formula  space group  method  result
Sr2Mo2O5  Cmcm  r²SCAN  formation energy ΔEcp relative to the most competing phases 39 meV atom⁻¹; N(EF) 0.21 per eV per atom
BaGa2MoS6  #4  r²SCAN  formation energy ΔEcp relative to the most competing phases 59 meV atom⁻¹; cohesive energy per atom 4.32 eV atom⁻¹
Ba3SrCu2Se4  P-1  r²SCAN  formation energy ΔEcp relative to the most competing phases 56 meV atom⁻¹
Al2W3N6  #8  r²SCAN  formation energy ΔEcp relative to the most competing phases -13 meV atom⁻¹
ZnScO  #143  r²SCAN  formation energy ΔEcp relative to the most competing phases 75 meV atom⁻¹; cohesive energy per atom 5.01 eV atom⁻¹; N(EF) 0.25 per eV per atom
Mg3IrO6  #148  r²SCAN  formation energy ΔEcp relative to the most competing phases 27 meV atom⁻¹
ZnGaSi2P4  #1  r2SCAN+rVV10  formation energy ΔEcp relative to the most competing phases 26 meV atom⁻¹
CaMgCoSnS4  Pm  r²SCAN  formation energy ΔEcp relative to the most competing phases 57 meV atom⁻¹; cohesive energy per atom 4.18 eV atom⁻¹
Y2BeSi2  #38  r²SCAN  formation energy ΔEcp relative to the most competing phases 24 meV atom⁻¹; N(EF) 0.31 per eV per atom
Sn3SiO5  C2  r2SCAN+rVV10  formation energy ΔEcp relative to the most competing phases 42 meV atom⁻¹
RhVS3  #11  r2SCAN+rVV10  formation energy ΔEcp relative to the most competing phases 22 meV atom⁻¹
Lu8Zr2V2Mo3Fe15  #166  r²SCAN  formation energy ΔEcp relative to the most competing phases 57 meV atom⁻¹; N(EF) 0.50 per eV per atom
Li2Mn(CO3)2(O2)  P-1  r2SCAN+U  formation energy ΔEcp relative to the most competing phases 78 meV atom⁻¹
Ti4NbAl  #11  r²SCAN  formation energy ΔEcp relative to the most competing phases 35 meV atom⁻¹; N(EF) 0.90 per eV per atom
Pt3Zn5Sn2  #194  r²SCAN  formation energy ΔEcp relative to the most competing phases 27 meV atom⁻¹; cohesive energy per atom 3.55 eV atom⁻¹; N(EF) 0.25 per eV per atom
PtHg  #191  r²SCAN  formation energy ΔEcp relative to the most competing phases -22 meV atom⁻¹; N(EF) 0.55 per eV per atom
Ag2AlBO4  P21/c  r²SCAN  formation energy ΔEcp relative to the most competing phases 69 meV atom⁻¹
Ni2FeAlV2O8  #12  r2SCAN+U  formation energy ΔEcp relative to the most competing phases 75 meV atom⁻¹
Ti2RhCu2Ge2Si2  #19  r²SCAN  formation energy ΔEcp relative to the most competing phases 164 meV atom⁻¹; cohesive energy per atom 4.79 eV atom⁻¹; N(EF) 0.46 per eV per atom
(NH4)2Rb3Al4TaF22  P1  HSE06  formation energy ΔEcp relative to the most competing phases 24 meV atom⁻¹
SrCaMoTe4  P2/m  r²SCAN  formation energy ΔEcp relative to the most competing phases 55 meV atom⁻¹; cohesive energy per atom 3.86 eV atom⁻¹
Ru7Si8  P1  r²SCAN  formation energy ΔEcp relative to the most competing phases 75 meV atom⁻¹; cohesive energy per atom 5.99 eV atom⁻¹; N(EF) 0.53 per eV per atom
NiN2O2F4  #12  r2SCAN+rVV10  formation energy ΔEcp relative to the most competing phases 29 meV atom⁻¹
VPdAu  #59  r²SCAN  formation energy ΔEcp relative to the most competing phases 25 meV atom⁻¹; N(EF) 0.37 per eV per atom
SrW5Ge3  #51  r²SCAN  formation energy ΔEcp relative to the most competing phases 69 meV atom⁻¹; cohesive energy per atom 6.04 eV atom⁻¹; N(EF) 0.33 per eV per atom
NaTlBr4  #19  r2SCAN+rVV10  formation energy ΔEcp relative to the most competing phases 15 meV atom⁻¹
HP-Bi2O3  -  r²SCAN  formation energy ΔEcp relative to the most competing phases 35 meV atom⁻¹
MgB12H9  Cm  r²SCAN  formation energy ΔEcp relative to the most competing phases 28 meV atom⁻¹
SrScRhS4  #11  r²SCAN  formation energy ΔEcp relative to the most competing phases 37 meV atom⁻¹
Li6O2(O2)  P2/m  r²SCAN  formation energy ΔEcp relative to the most competing phases 52 meV atom⁻¹; cohesive energy per atom 3.83 eV atom⁻¹
Ta7BiP  C2/m  r2SCAN+rVV10  formation energy ΔEcp relative to the most competing phases 24 meV atom⁻¹; cohesive energy per atom 7.45 eV atom⁻¹; N(EF) 0.55 per eV per atom
ZrTi3CrMn3Fe4  #160  r²SCAN  formation energy ΔEcp relative to the most competing phases 57 meV atom⁻¹; N(EF) 0.56 per eV per atom